The (1 0 0) surface of molybdenum nickel silicide (MoNiSi) (space group Pnma, no. 62) (8.9 Å thin film) was studied in HSE (remark: doubtful: it includes the strain energy of another functional's geometry), where its surface energy per unit area equals 3.06 J m⁻².
The (1 1 0) surface of Ti<sub>3</sub>TaIn<sub>2</sub> intermetallic (space group P4/mmm, no. 123) (4.6 Å thin film) was studied in WC (remark: doubtful: it includes the strain energy of another functional's geometry), where its surface energy per unit area equals 1.79 J m⁻².
The (1 0 0) surface of CaScTaIr<sub>2</sub> intermetallic (space group I-4m2, no. 119) (4.3 Å thin film) was studied in GGA-PBEsol, where its surface energy per unit area equals 1.57 J m⁻².
The (10-10) surface of potassium hafnium hydride (K<sub>2</sub>HfH<sub>6</sub>) (space group P-62m, no. 189) (21.7 Å thin film) was studied in GGA-PBEsol, where its surface energy per unit area equals 0.42 J m⁻².
Within HSE, the (100) surface of Fe3Pt4Ni2 (space group C2/m) (7.8 Å film) (remark: doubtful: it includes the strain energy of another functional's geometry) is found to have a surface energy per unit area of 1.87 J m⁻².
Within GGA-PBEsol, the (1 1 0) surface of gold nickel antimonide (AuNiSb) (space group F-43m, no. 216) (10.6 Å thin film) is found to have a surface energy per unit area of 1.04 J m⁻².
Within GGA-PBEsol, the (1 0 0) surface of silver cadmium gallium sulfide (AgCd<sub>2</sub>GaS<sub>4</sub>) (space group I-42m, no. 121) (11.5 Å thin film) is found to have a surface energy per unit area of 0.67 J m⁻².
The (10-11) surface of Ir<sub>2</sub>Cu<sub>3</sub> intermetallic (space group R-3m, no. 166) (9.2 Å thin film) was studied in r²SCAN, where its surface energy per unit area equals 2.35 J m⁻².
The (1 1 0) surface of HfPdAgAl intermetallic (space group F-43m, no. 216) (6.8 Å thin film) was studied in GGA-PBEsol, where its surface energy per unit area equals 1.61 J m⁻².
Within r²SCAN, the (100) surface of Tl2ZnF4 (space group I4/mmm) (6.2 Å film) is found to have a surface energy per unit area of 0.39 J m⁻².
The (0 0 1) surface of SrPd<sub>5</sub>Bi<sub>2</sub> intermetallic (space group Immm, no. 71) (17.2 Å thin film) was studied in optB86b-vdW (remark: doubtful: it includes the strain energy of another functional's geometry), where its surface energy per unit area equals 1.10 J m⁻².
The (0 0 1) surface of Sc<sub>5</sub>Co<sub>2</sub> intermetallic (space group C2/c, no. 15) (6.3 Å thin film) was studied in r2SCAN+rVV10 (remark: doubtful: it includes the strain energy of another functional's geometry), where its surface energy per unit area equals 1.62 J m⁻².
The (1 0 0) surface of lanthanum nickel bismuth arsenide (LaNi<sub>2</sub>BiAs) (space group P4/nmm, no. 129) (6.6 Å thin film) was studied in SevenNet-l3i5 (machine-learned potential) (remark: doubtful: the cells may differ in a second way, such as a distortion that only some of them made, so their differences needn't come from the stated change), where its surface energy per unit area equals 0.68 J m⁻².
Within HSE, the (1 1 0) surface of Mn<sub>4</sub>FePtNi<sub>4</sub> intermetallic (space group P4/m, no. 83) (9.4 Å thin film) (remark: doubtful: it includes the strain energy of another functional's geometry) is found to have a surface energy per unit area of 1.67 J m⁻².
The (0 0 1) surface of Pb<sub>2</sub>SeTe (space group I4<sub>1</sub>/amd, no. 141) (9.4 Å thin film) was studied in DFT-LDA (remark: doubtful: it includes the strain energy of another functional's geometry), where its surface energy per unit area equals 0.35 J m⁻².
Within SG4, the (1 0 0) surface of Ag<sub>2</sub>GeS<sub>2</sub>Te (space group Imm2, no. 44) (6.2 Å thin film) (remark: doubtful: it includes the strain energy of another functional's geometry) is found to have a surface energy per unit area of 0.28 J m⁻².